Computed values

Rb2PbCd2Se4 [C2/m] by DFT-HSE06 → a-axis lattice constant 16.69 Å, b 4.411 Å, cell parameter along the c axis 8.266 Å, volumetric mass density 5.310 g/cm³, mean NN distance 2.886 Å, lattice angle β of the conventional cell 109.2 degrees
CrRaS₂ [P4/nmm], (1 0 0) surface, t_film = 9.2 Å by optPBE-vdW → net spin moment 1.00 μB per atom
N₅NbTa₄ [Cm], vanadium at the Ta position (site 3 of 4), 1 of 12 replaced by r2SCAN-L → average DOS within approximately ±0.4 eV of the Fermi level 0.072 states/eV per atom
CaCu2Al [R3m], (11-20) surface, 4.2 Å film by rev-vdW-DF2 (remark: doubtful: it includes the strain energy of another functional's geometry) → surface energy 1.12 J/m²
Co₃InSc₂ [P6₃/mmc] by SOGGA → cell volume per atom 14.9 Å³ per atom
NiPt₃RhW [Cmcm] by PET-OMat-S (machine-learned potential) → formation energy per atom -0.16 eV/atom
InTe [I4/mcm], (1 0 1) surface, t_film = 10.8 Å by DFT-HSE06 → ionization energy 4.26 eV
Si₃Sn [Imm2], (0 1 0) surface, H-capped slab of thickness 19.8 Å by DFT-PBEsol → ionization energy 4.23 eV
La₂NiPdSb₂ [P6̄m2], (112̄0) surface, t_film = 9.0 Å by DFT-HSE06 (remark: doubtful: it includes the strain energy of another functional's geometry) → surface energy 1.05 J/m²
SSc₅Se₄ [I4/m] by DFT-HSE06 → calculated energy band gap 0.00 eV
AlRh₈ [I4/mmm] by DFT-r2SCAN → calculated energy band gap 0.00 eV
F₈MgY₂ [C2/m], (0 1 0) surface, t_film = 10.5 Å by r2SCAN+D3(BJ)+SOC → ionization energy 8.78 eV
GeNi₃ [I4/mmm], (1 0 0) surface, t_film = 5.4 Å by DFT-HSE06 → calculated energy band gap 0.00 eV
Y2Au3Si [Pmm2] by DFT-PBEsol → average DOS within approximately ±0.4 eV of the Fermi level 0.474 states/eV per atom
AsCa₂I [R3̄m] by HISS+SOC → calculated energy band gap 2.45 eV
FePt₄Zn [P4/mmm], (1 1 0) surface, t_film = 5.8 Å by DFT-PBEsol → E_vac − E_F 5.32 eV